DFT results

crystal, method, remark, result
I41md NbAs(101) on I-42d AgGaS2(110), r²SCAN+rVV10 with HSE06 band edges, this method failed a lab check: a barrier's change between two metals on one substrate, n-type SBH 1.14 eV; p-type SBH 1.13 eV
a-Ta0.8Al0.2O2.3/GaN stack, r²SCAN with hybrid band edges, a learned potential made the glass; this method failed a lab check: barrier for electrons, barrier height for electrons going from GaN to Ta0.8Al0.2O2.3 1.439 eV